Simulation summary

[DFT (PBEsol)] ordered PtSn0.5Si0.5 (No. 31): E_f = -0.63 eV/atom
[revPBE] Na6AsBi (No. 187) (remark: doubtful: it includes the strain energy of another functional's geometry): E_f = -0.38 eV/atom
[PET-MAD-S 1.6 (machine-learned potential)] TiSeN2S (I-4m2) (remark: without LO-TO splitting): highest-frequency Γ mode without LO–TO splitting = 611 cm⁻¹
[SevenNet-0+D3(BJ) (machine-learned potential)] TiSiO4 (F-43m): longitudinal wave speed c_L in a polycrystal = 8.980 km/s, aggregate shear-wave velocity V_S = 3.573 km/s, θ_D^el = 438.6 K
[r2SCAN0] MnO (No. 26): calculated band gap = 3.14 eV; vs expt.: MnO (Fm-3m): band gap = 3.6 eV (298 K)
[PET-OMat-S (machine-learned potential)] HfNiGeSi (No. 6) (remark: without LO-TO splitting): highest-frequency Γ mode without LO–TO splitting = 351 cm⁻¹
[SevenNet-0 (machine-learned potential)] Mn3NiCu2Al6 (No. 10): Hill shear modulus = 41.90 GPa, Young's modulus (Voigt–Reuss–Hill average) = 111.4 GPa, polycrystalline Poisson's ratio ν (Hill average) = 0.330, longitudinal wave speed c_L in a polycrystal = 5.479 km/s, aggregate shear-wave velocity V_S = 2.763 km/s, θ_D^el = 393.1 K
[PET-OMat-S (machine-learned potential)] SrEuAl8 (Cmmm), -4.5% biaxial strain in the (001) plane: cell volume per atom = 20.7 Å³/atom
[GFN1-xTB (tight binding)] ordered Ge0.2Si0.8C (No. 119), under uniaxial strain of -1.2% in the [110] direction: calculated band gap = 1.93 eV
[DFT (PBE)] Pd3AuCu4 (No. 25), under uniaxial strain of -1% in the [001] direction (remark: doubtful: the k-mesh, or the interpolation on it, may be too coarse): density of states within about 0.2 eV of the Fermi energy = 0.418 states/eV per atom
[revTPSS] ordered Hf0.75Zr0.25O2 (No. 2): electron band mass = 1.03 m_0
[DFT (PBE)] FePtNi (No. 107): cell volume per atom = 13.0 Å³/atom